| formula | space group | functional | remark | mixing energy relative to Na₃Sb and Li₃Sb in the P63/mmc structure [meV per atom] |
|---|---|---|---|---|
| Na₃Li₃Sb₂ | P-6m2 | BLYP+D3(BJ) | doubtful: the cell and its end members may not have kept one structure | 72.46 |